r2SCAN+rVV10 gives Fm-3m LaBi(100)/Fm-3m ScN(100) a shortest distance across of 2.80 Å and an interface dipole of 0.35 eV.
r2SCAN+rVV10 predicts that P-3m1 Ta2C(0001)/F-43m InSb(111)A has a shortest distance across of 2.77 Å and an interface dipole of 0.73 eV.